[PET-OMat-S (machine-learned potential)] (10-10)-oriented MnHfSb2 surface (P-3m1), d_slab = 10.3 Å: E_surf = 0.89 J m⁻²
[HSE06] (100)-oriented YCuOSe surface (P4/nmm), d_slab = 9.6 Å: E_surf = 0.94 J m⁻²
[PBEsol] (010)-oriented CsAsH surface (C2/m), d_slab = 8.5 Å: E_surf = 0.40 J m⁻²
[PBEsol] (110)-oriented Sc3ZnN surface (Cmcm), d_slab = 9.4 Å: E_surf = 1.54 J m⁻²
[PBEsol] (010)-oriented Au3In5Sb surface (Imm2), d_slab = 7.0 Å: E_surf = 0.67 J m⁻²
[r2SCAN] Sc3Pt3CuGe2 (P-62m), (10-10) surface, 22.7 Å film: E_surf = 1.80 J m⁻²
[BLYP+D3(BJ)] (111)-oriented Cs2PoI6 surface (Fm-3m), d_slab = 20.3 Å: E_surf = 0.25 J m⁻²
[r2SCAN] (001)-oriented Ca4Mg surface (I4/m), d_slab = 10.0 Å: E_surf = 0.58 J m⁻²
[optB88-vdW] (010)-oriented MgYRh surface (Pnma), d_slab = 8.1 Å (remark: doubtful: it includes the strain energy of another functional's geometry): E_surf = 1.29 J m⁻²
[SevenNet-0 (machine-learned potential)] Ti5Ru (P4/mmm), (110) surface, 4.3 Å film: E_surf = 1.44 J m⁻²
[LDA] L12 Ni3Ge (Pm-3m), (111) surface, 8.1 Å film (remark: doubtful: it includes the strain energy of another functional's geometry): E_surf = 2.13 J m⁻²
[r2SCAN] (100)-oriented V5Ge surface (Cmmm), d_slab = 6.2 Å: E_surf = 2.59 J m⁻²